DFT results

With a mean-field microkinetic model on rev-vdW-DF2 (worse than guessing on published processes), we obtain for non-plasma ALD of iridium on (211)-oriented iridium from [Ir(η⁵-C5H4Me)(η⁴-1,5-C8H12)] with O2 and then H2 as co-reactants (doses: 10 Pa for 2 s then 100 Pa for 10 s then 100 Pa for 10 s, with 5 s purges, cod: 1,5-cyclooctadiene) (remark: this model missed its lab check; every site acts as a step edge in the model; the precursor already loosens a ligand as it lands; the model has no sink for the precursor's carbon, so any that stays limits growth; by-products leave only because the model's crowding weakens their binding; self-limited growth) a net per-cycle Ir growth at 200 °C of 1.9 atoms/nm² and a net per-cycle Ir growth at 300 °C of 1.5 atoms/nm².